Computed values

- α-cristobalite SiO2(101) surface with 2.4 trimethylsiloxy and 2.4 OH groups per nm², band of the O-H stretch of weakly hydrogen-bonded OH bonded to Si (one mode per cell), lateral cell size 1.6 nm²: rev-vdW-DF2 (remark: one of several forms of this termination) mean length of the stretching bonds 0.973 Å
- Si(001)-(2×1) slab with the remaining surface sites passivated by hydrogen, band of the Ge-Cl stretch of Cl bonded to Ge (one mode per cell) at the reacting site after the step SiH3Cl(g) → SiH3* + Cl* (at neighbouring atoms of two dimers in one row (bare Ge and bare Ge)), lateral cell size 2.4 nm²: r2SCAN+rVV10 (remark: the product may have lower forms) mean length of the stretching bonds 2.201 Å, Cartesian force constant between the bond's two atoms (along the bond) 10.7 eV/Å²
- fully passivated Ge(100)-2×1 with one OH on each dimer atom along one side of the row and one H on each along the other, band of the O-H stretch of OH bonded to Ge (4 modes per cell) at the reacting site before the step O-H* + SiMe3(NMe2) → O-SiMe3* + HNMe2, lateral cell size 1.3 nm²: r2SCAN+rVV10 mean length of the stretching bonds 0.965 Å, Cartesian force constant between the bond's two atoms (along the bond) 48.8 eV/Å²
- β-Si3N4(0001) with NH2 and NH coverages of 6.0 and 6.0 nm⁻², band of the N-H stretch of hydrogen-bonded NH bonded to Hf and Si (one mode per cell) at the reacting site after the step N-H* + Hf(MeCp)2Me(OMe) → N-Hf(MeCp)2(OMe)* + CH4, lateral cell size 1.5 nm²: GGA-PBEsol (remark: the product may have lower forms) mean length of the stretching bonds 1.042 Å
- hydroxylated monoclinic HfO2(-111), with 2.3 terminal OH and 2.3 bridging OH per nm², band of the Hf-Cl stretch of Cl bonded to Hf (one mode per cell) at the reacting site after the step (O)2HfCl2* + H2O → (O)2HfCl(OH)* + HCl (earlier: HfCl4 binds at O-H and loses Cl as HCl, then the grafted group loses Cl as HCl to another O-H), 1.3 nm² cell: rev-vdW-DF2 (remark: the product may have lower forms) mean length of the stretching bonds 2.367 Å